Calculated properties

| Crystal | Method | Remark | Result |
|---|---|---|---|
| in-layer molybdenum interstitial in freestanding single-layer 2H-MoS2 biaxially compressed by 2% | r2SCAN+rVV10 | - | stable charge state at midgap Fermi level 0.00 e |
| S adatom on a freestanding 2H-WSe2 monolayer | r2SCAN+rVV10 | - | stable charge state at midgap Fermi level 0.00 e |
| Li adatom on free-standing monolayer h-BN | HSE06 hybrid DFT | a further charge may be stable | stable charge state at midgap Fermi level 1 e; upper limit of the stable charge-state range 1 e; minimum stable charge state 0.00 e |
| S-site B in free-standing 2H-WS2 single layer | HSE06 hybrid DFT | - | stable charge state at midgap Fermi level -1 e; upper limit of the stable charge-state range 0.00 e; minimum stable charge state -1 e |